| compound | space group | functional | remark | result |
|---|---|---|---|---|
| orthorhombic AlAsO4 | No. 63 | r²SCAN | - | energy separation between the two highest valence bands 0.00 eV |
| Cd3MnSe4 | P-43m | r2SCAN+rVV10 | - | density-of-states mass of conduction electrons 0.15 m₀; effective density of states in the conduction band at 300 K 1.5e+18 cm^-3; energy separation to the next conduction band of the same spin 1.06 eV; hole effective mass 1.0 m₀; hole DOS mass mdh 2.9 m₀; Nv at 300 K 1.3e+20 cm^-3 |
| orthorhombic LaRu2Ga3 | No. 63 | r²SCAN | - | atomic volume 18.3 A^3/atom |
| SrCaSn2O6 | Pmn21 | r²SCAN | - | shear modulus G 86.6 GPa; elastic modulus 221 GPa; Poisson coefficient 0.27; crystallographic density Dx 5.96 g cm⁻³; bulk modulus −V(∂P/∂V) 163 GPa; universal anisotropy 0.02 |
| monoclinic W2O2(PO4)(P2O7) | No. 14 | HSE | - | calculated energy gap 1.01 eV |
| monoclinic C11H18O3 | No. 4 | r2SCAN+rVV10 | - | energy separation between the two highest valence bands 0.02 eV |
| 2H-TaSe2 | - | HSE | - | calculated direct gap Eg^dir 0.52 eV |
| rhombohedral Co3Ni2 | No. 166 | r²SCAN | metallic, and in good metals electrons carry most of the heat | bulk/shear modulus ratio 2.10; longitudinal wave velocity 6.31 km s⁻¹; shear sound velocity 3.40 km s⁻¹; average elastic wave velocity vm 3.80 km s⁻¹; Debye temperature 514 K; glass limit of κ_lat 1.5 W m⁻¹ K⁻¹ |